First-principles data

r2SCAN+rVV10 predicts that the (010) face of monoclinic In5Bi2Te (Cm, no. 8) (terminated by In2Bi2 over In3Te) has a WF of 4.18 eV.

r2SCAN predicts that the (221) face of orthorhombic Ni5Pt3 (Cmmm, no. 65) (terminated by Ni5Pt3 over Ni5Pt3) has a WF of 4.97 eV.

r2SCAN predicts that the (10-11) face of hexagonal ReB2 (terminated by B over B) has a WF of 5.13 eV.

r2SCAN predicts that the (110) face of tetragonal Cu2ZnSnSe4 (I-42m, no. 121) (terminated by Cu2Se2 over ZnSnSe2) has a WF of 5.53 eV.

r2SCAN predicts that the (001) face of tetragonal Zr4CoP (P4/mcc, no. 124) (terminated by a half-occupied layer of CoP over 4 Zr) has a WF of 4.06 eV.

r2SCAN gives the (010) face of orthorhombic V12PtAl3 (Pmmm, no. 47) (terminated by V4Al2 over 2 V) a WF of 4.46 eV.

r2SCAN gives the (10-11) face of rhombohedral HfZrN2 (R-3m, no. 166) (terminated by a half-occupied layer of N over Hf) a WF of 3.57 eV.

r2SCAN predicts that the (110) face of orthorhombic WAlB (Cmcm, no. 63) (terminated by Al over W) has a WF of 4.44 eV.

r2SCAN gives the (01-11) face of trigonal LiYCu2P2 (P-3m1, no. 164) (terminated by Cu over P) a WF of 3.92 eV.

r2SCAN predicts that the (011) surface of Rh3Si4 (Pnma) (ending in Si over RhSi) has a WF of 4.75 eV.

r2SCAN gives the (101) surface of Ti2VPd (P4/mmm) (ending in Ti over Pd) a WF of 3.69 eV.

r2SCAN gives the (110) face of tetragonal La3Co2B2N3 (I4/mmm, no. 139) (terminated by 2 Co over La3B2N3) a WF of 2.92 eV.

r2SCAN gives the (10-10) face of hexagonal ZrCoSn (P-62m, no. 189) (terminated by a half-occupied layer of ZrCoSn over Sn) a WF of 4.01 eV.

r2SCAN predicts that the (100) face of tetragonal CoNiSi4 (P4/mmm, no. 123) (terminated by NiSi2 over CoSi2) has a WF of 5.00 eV.

r2SCAN predicts that the (001) surface of TiPt5Ga (P4/mmm) (ending in 2 Pt over TiPt) has a WF of 5.02 eV.

r2SCAN predicts that the (001) face of tetragonal La2MgZn4Ga3 (P-4m2, no. 115) (terminated by La over Ga) has a WF of 2.32 eV.

r2SCAN gives the (110) face of orthorhombic PrPt (Cmcm, no. 63) (terminated by Pr over Pt) a WF of 2.24 eV.

r2SCAN+rVV10 predicts that the (0001) face of hexagonal BaPdAs (P-6m2, no. 187) (terminated by a half-occupied layer of Ba over PdAs) has a WF of 1.33 eV.

r2SCAN predicts that the (010) face of orthorhombic Nb4V2Si5 (Ibam, no. 72) (terminated by NbSi over Nb) has a WF of 3.79 eV.

r2SCAN predicts that the (10-10) surface of Nb9PdAs7 (P-6) (ending in As over NbAs) has a WF of 4.18 eV.

r2SCAN predicts that the (110) surface of Ca4ScZn5 (P4/mmm) (ending in Ca4ScZn5 over Ca4ScZn5) has a WF of 3.20 eV.

r2SCAN gives the (001) face of D023 TiAl3 (terminated by Al over Ti) a WF of 4.33 eV.

r2SCAN gives the (10-10) face of hexagonal Ti3S4 (P63/m, no. 176) (terminated by S over S and TiS) a WF of 4.71 eV.

r2SCAN gives the (101) face of tetragonal Ba3AlO5 (I4/mcm, no. 140) (terminated by O over O and Ba) a WF of 5.26 eV.

r2SCAN gives the (010) face of triclinic Ca2CoRhO6 (P-1, no. 2) (terminated by O over Rh) a WF of 5.99 eV.

r2SCAN predicts that the (100) face of monoclinic CrP2 (C2/m, no. 12) (terminated by P over P and Cr) has a WF of 4.68 eV.

r2SCAN gives the (100) face of tetragonal WMnIr6 (P4/mmm, no. 123) (terminated by a half-occupied layer of MnIr over 2 Ir) a WF of 4.70 eV.

r2SCAN predicts that the (0001) face of hexagonal TbAuGe (P63mc, no. 186) (terminated by a half-occupied layer of Tb over Ge) has a WF of 2.51 eV.

r2SCAN predicts that the (110) face of Heusler Rh2MnSn (terminated by Rh2MnSn over Rh2MnSn) has a WF of 4.59 eV.

r2SCAN predicts that the (10-10) face of D019 Co3Pt (P63/mmc, no. 194) (terminated by Pt over Co) has a WF of 4.96 eV.

r2SCAN predicts that the (010) surface of NiSbTe (Pmn21) (ending in Sb over Sb) has a WF of 4.41 eV.

r2SCAN gives the (0001) face of trigonal Cr6C2N (P-31m, no. 162) (terminated by N over 2 Cr) a WF of 5.01 eV.